Calculated properties

Formula, Case, Functional, Remark, Saddle-point energy relative to the isolated reactants [eV], Activation barrier relative to the adsorbed state [eV], "TS energy on the inhibited surface relative to that on the uninhibited surface, each at its best site [eV]"
"methylated amorphous SiO2 as a model for SiOCH, with 2.8 Si–CH3 nm⁻² and 1.4 OH nm⁻²", "reaction O-H* + Ru(chd)(CO)3 → O-Ru(CO)3(chd·H)* (Ru(chd)(CO)3 = tricarbonyl(1,3-cyclohexadiene)ruthenium) at a full inhibitor layer of acetic acid (bound by AcOH + OH* → C2H3O2* + H2O; 0.7 per nm²), supercell area of 1.45 nm²", ωB97M-V//r2SCAN+rVV10, not checked against measurements; a higher saddle may lie on the way; an unconfirmed saddle; one patch of a glass that a learned potential made; the slab may have a lower form, 2.16, 2.78, 1.60